Computed values

* Ti6Nb3FeCo2 (Cmmm, orthorhombic): PBEsol DOS within ~0.4 eV of EF 0.966 states/eV per atom, spin polarization P close to the Fermi level 1.24 %, highest spin magnetic moment among all atomic sites 0.527 μ_B
* L12 PtNi3, -1% (111) biaxial strain: WC DOS within ~0.2 eV of EF 1.603 states/eV per atom, average Fermi velocity 2.567 10⁵ m/s, spin polarization P close to the Fermi level -58.87 %, highest spin magnetic moment among all atomic sites 0.691 μ_B, magneto-crystalline anisotropy energy per atom (positive values indicate an easy axis) -0.042 meV atom⁻¹, magnetocrystalline anisotropy constant K (K > 0 for an easy axis) -0.579 MJ/m³
* Sr5B3O9F (Cm): SevenNet-l3i5+D3(BJ) (machine-learned potential) (remark: without LO-TO splitting) top zone-centre optical mode 1254 1/cm
* potassium trichlorocuprate(I) (K2CuCl3) (I4/mmm, tetragonal): r2SCAN CBM effective mass 0.45 m₀
* Hg5Se4Te (P3m1, trigonal), -0.5% uniaxial strain parallel to [0001]: BEEF-vdW strain-induced change in total energy 0.121 meV atom⁻¹, tension-positive uniaxial stress -0.237 GPa
* Cd3Al2S5Se (R3): r²SCANh computed bandgap energy 3.0 eV
* Ag2MgSiO4 (I-4, tetragonal), under an applied pressure of 2 GPa: SCAN CBM effective mass 0.39 m₀
* Ag2InF5 (Cmcm, orthorhombic): GW (G₀W₀@HSE06) computed lowest direct bandgap 4.698 eV